According to DFT-PBEsol, trigonal magnesium cadmium zinc telluride MgCdZnTe3 in P3m1, trigonal has an energy of formation of -0.38 eV/atom.
According to DFT-PBE, B2 RbCl has a lattice constant a of 4.000 Å, a density of 3.137 g/cm³, a mean distance to the nearest neighbour of 3.464 Å, a shortest distance from Cl to its first shell of neighbours of 3.464 Å and a longest distance from Cl to its first shell of neighbours of 3.464 Å. Experiment gives RbCl (phase not stated) a density of 2.843 g/cm³ (150 K).
According to DFT-PBE, orthorhombic SiGe3O8 in Immm, orthorhombic has a mean electron mass of 0.26 m_e.
According to PET-OMAD-S (machine-learned potential), HfTi2VSi8 in Pm has a volume of 14.1 Å³/atom.